We ran r²SCAN on the (110) surface plane of Mo<sub>2</sub>RhV<sub>3</sub> (P4/mmm) (4.3 Å thin film) and found that its work function Φ is 4.5 eV.

We ran r²SCAN on substitutional I on the Te site (site 1 of 7) in HgTe<sub>7</sub>Zn<sub>6</sub> (P1) (1 out of 14) and found that its unit cell dimension a is 4.354 Å, its b is 7.593 Å, its unit cell dimension c is 13.32 Å, its mean dopant–neighbour distance over the 4 closest atoms is 2.976 Å and its relative change in volume per atom is 1.855 %.

We ran HSE06 on the (010) surface of Ca6PdAu5 (Cmmm) (15.1 Å film) (remark: doubtful: it includes the strain energy of another functional's geometry) and found that its surface energy per unit area is 0.6 J/m2.

When a neutral Co vacancy (site 1 of 2) in Al<sub>3</sub>CoIrRh (Pmm2) (48-atom simulation cell, with respect to the elemental phases) is calculated with r²SCAN (remark: doubtful: it includes the strain energy of another functional's geometry), the defect formation energy is 1.1 eV.